Task: estimate the SevenNet-0 (machine-learned potential) result for AgZnPd6Fe4 (space group No. 139).
Answer: polycrystalline transverse sound velocity 1.953 km/s and Debye temperature (elastic) 269.4 K

Task: estimate the PET-OMat-S (machine-learned potential) result for K3Rb3TeS2Se3 (space group No. 146).
Answer: polycrystalline transverse sound velocity 1.464 km/s and Debye temperature (elastic) 144.4 K

Q: What does vdW-DF3-opt2 give for ZrLiNaF6 (space group No. 149)?
A: The polycrystalline transverse sound velocity is 2.892 km/s and the Debye temperature (elastic) is 412.1 K.

Q: What does PET-OMAD-S (machine-learned potential) give for Ge2SnTe3S (space group Cm)?
A: The polycrystalline transverse sound velocity is 1.560 km/s and the Debye temperature (elastic) is 172.0 K.

Task: estimate the PBEsol result for Ga2ZnTe2Se2 (space group No. 5).
Answer: polycrystalline transverse sound velocity 2.040 km/s and Debye temperature (elastic) 225.7 K

Task: estimate the PBEsol result for Hf2TiV3In2C2 (space group Fmmm).
Answer: polycrystalline transverse sound velocity 3.011 km/s and Debye temperature (elastic) 406.6 K

Q: What does PBEsol give for SnSi2Ge2O9 (space group No. 5)?
A: The polycrystalline transverse sound velocity is 2.946 km/s and the Debye temperature (elastic) is 430.3 K.

Task: estimate the MACE-MPA-0 (machine-learned potential) result for BaSr2BPO3 (space group P63mc).
Answer: polycrystalline transverse sound velocity 2.825 km/s and Debye temperature (elastic) 343.3 K

Task: estimate the PBEsol result for BeZn3S2Se2 (space group Amm2).
Answer: polycrystalline transverse sound velocity 2.791 km/s and Debye temperature (elastic) 345.3 K

Q: What does PBEsol give for MnCuF6 (space group R-3) (remark: not the ground state)?
A: The polycrystalline transverse sound velocity is 2.263 km/s and the Debye temperature (elastic) is 329.5 K.

Q: What does PBEsol give for WKCsO2F4 (space group No. 8)?
A: The polycrystalline transverse sound velocity is 1.191 km/s and the Debye temperature (elastic) is 150.9 K.

Task: estimate the PBEsol result for SnTiSe4 (space group No. 17).
Answer: polycrystalline transverse sound velocity 1.332 km/s and Debye temperature (elastic) 145.0 K